Calculated properties

FeCu2Al4(101) (space group I4/mmm, no. 139), 11.5 Å thick film by HSE06 -> electronic DOS in a window of about ±0.2 eV centered on the Fermi energy 0.319 states/eV per atom
WRu5Al4 (space group P4/mmm, no. 123) by HSE06 -> electronic DOS in a window of about ±0.2 eV centered on the Fermi energy 0.464 states/eV per atom
Sc4Ru2PdGa(11-20) (space group R-3m, no. 166), 4.5 Å thick film by WC -> electronic DOS in a window of about ±0.2 eV centered on the Fermi energy 0.809 states/eV per atom
WMoIrAg (space group Pmma), (001) surface, 9.8 Å film by PBEsol -> electronic DOS in a window of about ±0.2 eV centered on the Fermi energy 1.016 states/eV per atom
YNbSi(100) (space group P4/nmm, no. 129), 11.9 Å thick film by r2SCAN -> electronic DOS in a window of about ±0.2 eV centered on the Fermi energy 0.916 states/eV per atom
ZrTi5(10-10) (space group P-62m, no. 189), 17.7 Å thick film by BEEF-vdW -> electronic DOS in a window of about ±0.2 eV centered on the Fermi energy 1.365 states/eV per atom
Fe3Sn(111) (space group Pm-3m, no. 221), 4.3 Å thick film by r2SCAN -> electronic DOS in a window of about ±0.2 eV centered on the Fermi energy 0.791 states/eV per atom, degree of spin polarisation around E_F -47.53 %, largest local spin magnetic moment μ_spin 2.938 μB
Y3IrAu2In3 (space group P-62m, no. 189) by LDA (VWN) -> electronic DOS in a window of about ±0.2 eV centered on the Fermi energy 0.703 states/eV per atom